| Crystal | Space group | Case | Functional | Atomic volume [Å³ per atom] |
|---|---|---|---|---|
| Mg₂CoSn | No. 194 | -2% uniaxial strain along [11-20] | PBEsol | 18 |